Calculated properties

| crystal | symmetry | case | theory | γ_surf [J/m^2] |
|---|---|---|---|---|
| B6Ba3Ca2N12Na2Sr3 | No. 2 | (01-1) facet | r2SCAN | 1.01 |
| AlIn7P8 | No. 216 | (311) facet | r2SCAN+rVV10 | 1.07 |